DFT results

When an O atom (bonded to 1 In, 1 Ga and 1 Zn; 2.85 Å from the defect) at interstitial H (charge -1; as H on metal; nearest metals In at 1.8 Å, In at 1.9 Å, Zn at 2.8 Å, Zn at 3.0 Å and Zn at 3.3 Å) in low-density amorphous InGaZnO$_4$ (5.24 g/cm³) is calculated with r2SCAN meta-GGA (remark: such values missed their lab check; a learned potential made the glass; usually not the lowest form at this charge; includes a lasting rearrangement of the glass), the ¹⁷O C_Q is 4.76 MHz and the asymmetry parameter η of the electric field gradient tensor is 0.62.